Calculated properties

Rh4As4Se3S (Cm) | HISS | volume: 17.5 Å³/atom
MgCdZnTe3 (P63mc) | r2SCAN+rVV10 | volume: 32.0 Å³/atom
CuSc2Mg (P4/mmm) | MACE-MPA-0 (machine-learned potential) | volume: 20.4 Å³/atom
Cu4SiP (R-3m) | optB88-vdW | volume: 14.1 Å³/atom
Ru2CaSrGe2 (P4mm) | DFT (r2SCAN) | volume: 21.9 Å³/atom
TaAlPb2O6 (R-3) | DFT (r2SCAN) | volume: 12.1 Å³/atom
Ga4NP2Sb (P3m1), under uniaxial strain of -1% in the [1-100] direction | MACE-MPA-0 (machine-learned potential) | volume: 20.3 Å³/atom
Ti4CdZnO10 (Amm2) | DFT (LDA) | volume: 13.3 Å³/atom